crystal; space group; case; theory; remark; result; experimental value
ZnCd₃Se₂Te₂; Pmm2, orthorhombic; neutral Cd on the Zn site (Cd_Zn), 32 atoms/cell; DD-RSH-CAM; -; "theoretical widest gap in the density of states around EF 1.645 eV; theoretical occupied-unoccupied gap 1.645 eV"; -
WMoS4; Cmm2; sheet, 2 layers; HSE06+D3(BJ); -; theoretical lowest direct band-gap energy E_dir 2.179 eV; bulk Mo0.5W0.5S2 (alloy, P63/mmc): smallest direct gap 1.86 eV (300 K, A exciton transition energy, exciton binding not added)
Ti4MnIr; P4/mmm; (110) surface, 8.5 Å film; r2SCAN; doubtful; γ_surf 1.91 J m⁻²; -
V3AgS6; R-3; (11-20) surface, 10.9 Å film; vdW-DF-cx; doubtful: it includes the strain energy of another functional's geometry; γ_surf 0.46 J m⁻²; -
ZnAu₂Mn; Fm3̄m, cubic; -; WC; -; "mean density of states in a window of roughly ±0.2 eV centred on EF 0.442 states/eV per atom; average Fermi velocity 8.056 10⁵ m/s; spin polarisation in the vicinity of the Fermi level -31.50 %; largest atomic spin magnetic moment 3.862 Bohr magnetons"; -
Pd₄CaP₂; P4₂/mnm, tetragonal; (001) surface plane, 5.5 Å thick; r2SCAN; -; γ_surf 1.27 J m⁻²; -
2H-MoSe₂; -; Ge replacing Mo (Ge_Mo), site fraction 1/8; HSE06+D3(BJ); -; theoretical occupied-unoccupied gap 0.149 eV; -
RhNb₂S₆; C2/m, monoclinic; isolated sheet, thickness 1 layer; rVV10; -; mean density of states in a window of roughly ±0.2 eV centred on EF 0.302 states/eV per atom; -
B11 TiAu; P4/nmm; Na substituting for Ti, 1 in 16; GAM; -; mean density of states in a window of roughly ±0.4 eV centred on EF 0.718 states/eV per atom; -
Li2Pb2S3; C2/m; -; HSE06; -; theoretical VBM–CBM gap 1.46 eV; -
Nb₃As₂P; Imm2, orthorhombic; (010) surface plane, 10.2 Å thick; r2SCAN; -; mean density of states in a window of roughly ±0.2 eV centred on EF 0.526 states/eV per atom; -
Y2PtTe; -; (11-20) film, about 10 Å thick (on the ordered crystal's own axes), with Sn for the outermost Pt; r2SCAN; -; vacuum work function 3.82 eV; -
Ag₂Pd₉Nb; P4/mmm, tetragonal; neutral Pd on the Ag site (Pd_Ag), 24 atoms/cell; r2SCAN+D3(BJ); -; mean density of states in a window of roughly ±0.4 eV centred on EF 0.803 states/eV per atom; -
Zn₃Zr₂; Cmcm, orthorhombic; -; vdW-DF3-opt2; -; theoretical VBM–CBM gap 0.00 eV; -
Nb5Al3; I4/mcm; (101) surface, 6.8 Å film; r2SCAN+D3(BJ)-ATM; -; vacuum work function 4.38 eV; -
Ta₂Hf₂C₃N; Pmmm, orthorhombic; neutral C on the N site (C_N), vs. pure elements, 32 atoms/cell; PET-OMat-S (machine-learned potential); -; formation energy 1.20 eV; -
CdP2; Pna21; Tl substituting for Cd, 1 in 8; BLYP; doubtful: it includes the strain energy of another functional's geometry; substitution energy E_sub 1.25 eV; -
Pd₃Ir₂; R3̄m, rhombohedral; (101̄1) surface plane, 9.4 Å thick; LDA; doubtful: it includes the strain energy of another functional's geometry; γ_surf 2.84 J m⁻²; -
Sn₂Ti₂Sc₂O; I4/mmm, tetragonal; (100) surface plane, 6.2 Å thick; HSE06; doubtful: it includes the strain energy of another functional's geometry; γ_surf 1.41 J m⁻²; -
Bi₃Y₆TeSe₂; C2/m, monoclinic; (010) surface plane, 19.2 Å thick; BEEF-vdW; -; vacuum work function 3.45 eV; -
In₂Sc₆N; Fm3̄m, cubic; (111) surface plane, 10.3 Å thick; r2SCAN+SOC; -; vacuum work function 3.90 eV; -
Cu₂NiCo; R3̄m, rhombohedral; (112̄0) surface plane, 3.7 Å thick; HISS; doubtful: the cells may be in different spin or electronic states, so their differences needn't come from the stated change; "mean density of states in a window of roughly ±0.2 eV centred on EF 0.255 states/eV per atom; spin polarisation in the vicinity of the Fermi level -8.03 %; largest atomic spin magnetic moment 2.252 Bohr magnetons"; -
Pd2Se3; R-3c; neutral Pd-on-Se antisite, 30-atom cell, Se-rich; PBEsol; -; formation energy 2.05 eV; -
Mn2Pd6Ag; C2/m; (100) surface, 8.2 Å film; HSE06; not the ground state; vacuum work function 4.29 eV; -